{"formula": "Sr₂ScRuO₆", "sg": "R3̄, no. 148", "case": "substitutional F on the O site, sublattice concentration 1/18", "xc": "DFT-PBEsol", "remark": "not the ground state; doubtful: two programs disagree under PBEsol", "density of states within about 0.4 eV of the Fermi level [states/eV per atom]": 0.248, "spin polarisation near the Fermi level [%]": -39.01, "net spin moment of the cell [μB]": 7.996}
{"formula": "kotulskite (palladium monotelluride)", "sg": "P6₃/mmc, no. 194", "xc": "AM05", "density of states within about 0.4 eV of the Fermi level [states/eV per atom]": 0.510}
{"formula": "La₂ScPt₃Si₄", "sg": "P4̄m2, no. 115", "case": "neutral Sc antisite on the Pt site (4-fold site), 30-atom supercell", "xc": "mBEEF", "density of states within about 0.4 eV of the Fermi level [states/eV per atom]": 0.373}
{"formula": "MoSi₅C₆", "sg": "P3m1, no. 156", "case": "neutral Si vacancy defect (site 4 of 5), 48-atom supercell", "xc": "SCAN+rVV10", "density of states within about 0.4 eV of the Fermi level [states/eV per atom]": 0.201}
{"formula": "ordered MoSi₀.₅Ge₁.₅", "sg": "Cm, no. 8", "xc": "GAM", "density of states within about 0.4 eV of the Fermi level [states/eV per atom]": 0.191}
{"formula": "Mn4AlC2As", "sg": "P-6m2", "case": "Zn substituting for As, 1 in 4", "xc": "DFT-PBEsol", "density of states within about 0.4 eV of the Fermi level [states/eV per atom]": 0.685, "spin polarisation near the Fermi level [%]": -5.47, "largest spin moment on one atom [μB]": 1.747}
{"formula": "Ti₂NbB₄", "sg": "Immm, no. 71", "case": "substitutional Zr on the Nb site, sublattice concentration 1/5", "xc": "MS-PBEl", "density of states within about 0.4 eV of the Fermi level [states/eV per atom]": 0.302}
{"formula": "NbIr₃", "sg": "Pm3̄m, no. 221", "case": "substitutional Mg on the Ir site, with 4.17% magnesium", "xc": "DFT-r2SCAN", "density of states within about 0.4 eV of the Fermi level [states/eV per atom]": 0.404}
{"formula": "NiCu₃Al₂", "sg": "P3m1, no. 156", "xc": "SCAN+rVV10", "density of states within about 0.4 eV of the Fermi level [states/eV per atom]": 0.496}
{"formula": "BaCaMn₂O₅", "sg": "P4/mmm, no. 123", "case": "neutral Mn vacancy defect, 36-atom supercell", "xc": "DFT-PBEsol", "remark": "not the ground state", "density of states within about 0.4 eV of the Fermi level [states/eV per atom]": 0.224, "spin polarisation near the Fermi level [%]": 60.81, "net spin moment of the cell [μB]": 25, "largest spin moment on one atom [μB]": 3.259}
{"formula": "PtSnNb₂S₈", "case": "neutral S vacancy defect (site 1 of 8) in a sheet, 36-atom supercell", "xc": "optB88-vdW", "density of states within about 0.4 eV of the Fermi level [states/eV per atom]": 0.329}
{"formula": "MgVPd₁₄", "sg": "P4/mmm, no. 123", "xc": "r²SCAN+D3(BJ)", "density of states within about 0.4 eV of the Fermi level [states/eV per atom]": 1.125, "spin polarisation near the Fermi level [%]": 20.27, "largest spin moment on one atom [μB]": 1.698}
{"formula": "TaRuPd2", "sg": "P4/mmm", "xc": "DFT (LDA)", "density of states within about 0.4 eV of the Fermi level [states/eV per atom]": 0.659}
{"formula": "ordered W₀.₁₂₅Mo₀.₈₇₅", "sg": "P4/mmm, no. 123", "case": "neutral Mo vacancy defect (site 1 of 4), 32-atom supercell", "xc": "mBEEF", "remark": "doubtful", "density of states within about 0.4 eV of the Fermi level [states/eV per atom]": 0.584}
{"formula": "Sr4Ni2Pt6Si7Ge", "sg": "I-42m", "xc": "DFT-PBEsol", "density of states within about 0.4 eV of the Fermi level [states/eV per atom]": 0.519, "energy of mixing from Sr2NiPt3Si4 and Sr2NiPt3Ge4 in the P-4m2 structure [meV/atom]": 3.250}
{"formula": "MgRuO4", "sg": "Pnc2", "case": "neutral Ru-on-Mg antisite, 24-atom cell", "xc": "DFT-PBEsol", "density of states within about 0.4 eV of the Fermi level [states/eV per atom]": 0.656}
{"formula": "V₂CrB₆", "sg": "P6/mmm, no. 191", "xc": "OFR2", "density of states within about 0.4 eV of the Fermi level [states/eV per atom]": 0.406, "spin polarisation near the Fermi level [%]": 1.89, "largest spin moment on one atom [μB]": 1.549}
{"formula": "Zr₃Pt₃AlGa₂", "sg": "Amm2, no. 38", "xc": "mTASK", "density of states within about 0.4 eV of the Fermi level [states/eV per atom]": 0.271}
{"formula": "Ti₃Ta₂NbRu₆", "sg": "P4mm, no. 99", "case": "neutral Ta vacancy defect (next to 8 Ru, 4 Ta and 2 Ti), 24-atom supercell", "xc": "LAK", "density of states within about 0.4 eV of the Fermi level [states/eV per atom]": 0.319}
{"formula": "PdPtSb₂", "sg": "P3̄m1, no. 164", "case": "neutral H in an interstitial position, 36-atom supercell", "xc": "r²SCAN+SOC", "density of states within about 0.4 eV of the Fermi level [states/eV per atom]": 0.451}
{"formula": "LaNi₂GeN", "sg": "C2/c, no. 15", "xc": "GAM", "density of states within about 0.4 eV of the Fermi level [states/eV per atom]": 0.672}
{"formula": "MoIr₇", "sg": "Fm3̄m, no. 225", "case": "neutral Ir vacancy defect (next to 10 Ir and 2 Mo), 32-atom supercell", "xc": "SCAN", "density of states within about 0.4 eV of the Fermi level [states/eV per atom]": 0.756}
{"formula": "Ga4Al4N7As", "sg": "Cm", "case": "neutral N vacancy (site 2 of 7), 32-atom cell", "xc": "DFT-r2SCAN", "density of states within about 0.4 eV of the Fermi level [states/eV per atom]": 0.073}
{"formula": "hexagonal ZrO", "sg": "P-62m", "case": "Y substituting for Zr (6-fold site), 1 in 18", "xc": "DFT-PBEsol", "density of states within about 0.4 eV of the Fermi level [states/eV per atom]": 0.112}
{"formula": "Ti₂Cu₃Al", "sg": "P6₃/mmc, no. 194", "xc": "rVV10", "density of states within about 0.4 eV of the Fermi level [states/eV per atom]": 0.896, "spin polarisation near the Fermi level [%]": 19.51, "largest spin moment on one atom [μB]": 0.880}
{"formula": "Pt₈Te", "sg": "I4/mmm, no. 139", "xc": "DFT (LDA)", "density of states within about 0.4 eV of the Fermi level [states/eV per atom]": 0.948}
{"formula": "Au₉CuIn₂", "sg": "P4/mmm, no. 123", "case": "substitutional Ga on the Au site (site 4 of 4), sublattice concentration 1/18", "xc": "DFT-PBEsol", "density of states within about 0.4 eV of the Fermi level [states/eV per atom]": 0.291}
{"formula": "ordered CoSi₀.₂₅Ge₀.₇₅", "sg": "Cm, no. 8", "xc": "BEEF-vdW", "density of states within about 0.4 eV of the Fermi level [states/eV per atom]": 0.727, "energy of mixing from CoGe and CoSi in the C2/m structure [meV/atom]": 22.09}
{"formula": "NbMo₃S₄Se₄", "sg": "Pmm2, no. 25", "case": "neutral Mo vacancy defect (site 1 of 3), 24-atom supercell", "xc": "HSE12s", "density of states within about 0.4 eV of the Fermi level [states/eV per atom]": 0.501}
{"formula": "W4Cr5", "sg": "I4/mmm", "case": "neutral O interstitial, 27-atom cell", "xc": "TM", "density of states within about 0.4 eV of the Fermi level [states/eV per atom]": 0.735}
{"formula": "W3Mo", "sg": "C2/m", "case": "Pb substituting for Mo, 1 in 8", "xc": "rev-vdW-DF2", "density of states within about 0.4 eV of the Fermi level [states/eV per atom]": 0.494}
{"formula": "Y₃Zn₄Al₇", "sg": "C2/m, no. 12", "case": "substitutional Ga on the Zn site (9-fold site), sublattice concentration 1/12", "xc": "DFT-r2SCAN", "density of states within about 0.4 eV of the Fermi level [states/eV per atom]": 0.334}